Simulation summary

[r²SCAN] TiTa3 in P4/nmm, #129, on the lattice of TiV3: DOS within ~0.2 eV of E_F = 1.233 states/eV per atom
[r2SCAN+SOC] Sn2Pt2S7Te in Cm: orientationally averaged effective hole mass (harmonic average) = 0.443 m_e
[PBEsol] ScY2AlN4 in I-4, #82: lowest optical phonon frequency at Γ (imaginary shown as negative) = 174.0 cm-1, average high-frequency dielectric constant = 6.509, orientationally averaged refractive index in the long-wavelength limit = 2.551, birefringence n_∥ − n_⊥ relative to the optic axis = -0.022
[Tersoff (force field)] Si3C in P3m1, #156, at 10 GPa: cell volume per atom = 13.4 Å3/atom
[rigid-ion Morse (force field)] ScZnAlO4 in R3m, #160: incompressibility = 201 GPa
[MACE-MPA-0 (machine-learned potential)] CsK3AuCl3 in Pm-3m, #221: K4AuCl3–Cs4AuCl3 mixing energy (Pm-3m endmembers as reference) = 22.92 meV atom⁻¹, Poisson's ratio (Hill) = 0.331, longitudinal sound speed in the polycrystalline material = 2.866 km/s, isotropic aggregate V_S = 1.440 km/s, θ_D from the mean sound velocity = 144.0 K
[r2SCAN+SOC] CdHgTl2Cl2 in P-4m2, #115 (remark: doubtful: it includes the strain energy of another functional's geometry): HgTlCl–CdTlCl mixing energy (P4/nmm endmembers as reference) = -10.44 meV atom⁻¹
[r2SCAN+D3(BJ)] germanium monohydride in R-3m, #166: calculated energy gap = 1.25 eV